formula & symmetry & theory & N(E) within ~0.4 eV of E_F [states/eV per atom] \\
\hline
LaZn2 & P6/mmm & rSCAN & 0.874 \\